Within r2SCAN ΔSCF, an O atom (neighbours Ga at 1.78 Å (which has 4 O), Zn at 1.92 Å (4 O), Zn at 1.95 Å (5 O); 2.55 Å from the defect) at an O vacancy holding one H (charge -1; as H on metal; the missing O was bonded to 2 In, 1 Ga and 1 Zn; nearest metals Zn at 1.7 Å, Ga at 1.7 Å, In at 2.0 Å, In at 2.3 Å and Zn at 3.2 Å) in amorphous InGaZnO4 (cooled at 3 K/ps) (remark: not checked against measurements; a learned potential made the glass; it may ionize in a larger cell; metals trap two of the electrons, and in HSE06 such forms are almost never as stable as charge +1; without the cell's charged background, about 0.2 eV higher per unit of positive charge) is found to have an O 1s BE shift vs. mean O BE of the defect-free film of -0.53 eV.